First-principles data

1. Sr2MnCu2O5 [Cmmm]: r2SCAN largest local magnetic moment (spin contribution) 4.160 Bohr magnetons
2. TiVO4, nanosheet, +1.5% uniaxial strain in its plane, at right angles to a shortest lattice vector: HSE06 largest local magnetic moment (spin contribution) 0.965 Bohr magnetons